Simulation summary

Formula; Functional; Remark; Migration energy of the S–vacancy pair on Cu sites along [310] [eV]; Barrier to sulfur migration by an interstitial or interstitialcy mechanism along [310] [eV]; Barrier to sulfur migration by an interstitial or interstitialcy mechanism along [-130] [eV]
sulfur diffusion along the (001) Σ5 twist boundary in fcc Cu; GGA-PBEsol; "the same calculation in r2SCAN missed its lab check; may depend on the cell's width"; 0.56; 0.48; 0.48